Computed values

Ga3 In4 P3 Se6(110) surface [#22] / r²SCAN+rVV10 / specific surface energy 0.59 J/m^2
MnCo2P [Fm-3m] / r2SCAN / magnetic moment per atom 1.50 μB per atom